Simulation summary

Q: What does DFT-HSE06 give for Sn₂SiS₄ (Cm)?
A: The calculated band gap is 1.42 eV.
Measurements on Sn2SiS4 (monoclinic, P21/c) find a band gap of 2.0 eV.